First-principles data

Calculations on monoclinic NbVO5 (Cc, monoclinic) (+1% uniaxial strain along [010]) with PBEsol yield a hole mass (harmonic mean over directions) of 2.502 m_e, an energy relative to the unstrained cell of 0.386 meV/atom and a uniaxial stress, positive in tension of 1.471 GPa.